Calculated properties

alpha-cristobalite SiO₂ (101) surface, single silanol coverage 4.9 /nm², reaction O-SiMe2Cl* + O3 → O-SiMeCl(OOOMe)* (oxidant's insertion; following O-H* + SiMe2Cl2 → O-SiMe2Cl* + HCl; the grafted Si is bonded to one O of the surface), 1.63 nm² supercell by rev-vdW-DF2//r2SCAN+rVV10 (remark: not checked against measurements; one determinant describes ozone poorly) => ΔE‡ (from the adsorbed state) 0.89 eV, ETS − E(separated reactants) 0.82 eV, reverse reaction barrier 3.37 eV, maximum uphill energy along the reaction pathway, from any state to any later one 0.89 eV
β-Si3N4(0001) with 6.0 OH and 6.0 NH per nm², etch step (*N)2(*NH)Si(OH) + HF(g) + NH3(g) → (*N)(*NH)SiF(OH) + *NH + NH3(g) (HF breaking the Si-N back bond (to *N), with NH3 as the proton's relay), 1.50 nm² cell by HSE06-D3(BJ)//r2SCAN+rVV10 with a CCSD(T) cluster correction (remark: r2SCAN+rVV10 missed its lab check on barriers; a higher saddle may lie on the way; a proton is already shared or passed in the adsorbed state; the saddle covers only a later part of the step; the surface is metastable, as it has a lower form) => barrier height ΔE‡ above the adsorbed pre-reaction complex 1.57 eV, overall activation barrier including desorption (largest uphill energy difference from any state to a later one) 1.57 eV
Ge(001)-(2×1) with no spectator adsorbates around the reaction site, reaction F* + H* → HF(g) (recombinative desorption) at neighbouring atoms of two dimers in one row (Ge-F and Ge-H), 2.56 nm² supercell by r2SCAN+rVV10 (remark: this method missed its lab check on barriers) => energy barrier 1.67 eV, activation energy of the reverse reaction starting from the adsorbed products 0.40 eV
H-terminated Si(110) except at the reaction site, reaction SiHCl3(g) → SiHCl2* + Cl* (dissociative adsorption) at two top atoms that face each other across a trough (bare Si and bare Si), 1.25 nm² supercell by HSE06-D3(BJ)//r2SCAN+rVV10 (remark: r2SCAN+rVV10 missed its lab check on barriers) => ΔE‡ (from the adsorbed state) 0.28 eV, ETS − E(separated reactants) -0.17 eV, reverse reaction barrier 2.26 eV, maximum uphill energy along the reaction pathway, from any state to any later one 0.28 eV
hydroxylated Al₂O₃(0001) of the α phase, with 15.3 bridging OH groups per nm², reaction O-H* + WCl6 → O-WCl5* + HCl (first ligand exchange), cell area 1.37 nm² by rev-vdW-DF2//r2SCAN+rVV10 (remark: r2SCAN+rVV10 missed its lab check on barriers; a higher saddle may lie on the way; the saddle covers only a later part of the step) => forward energy barrier from the beginning of the minimum-energy path 0.25 eV, barrier height measured from the separated reactants -0.62 eV